First-principles data

Hf3Ti3Mo2N4 [C2, No. 5] / r²SCAN / average nearest-neighbor distance around Ti (CN = 3): 2.111 Å / average nearest-neighbor distance around Hf (CN = 3): 2.173 Å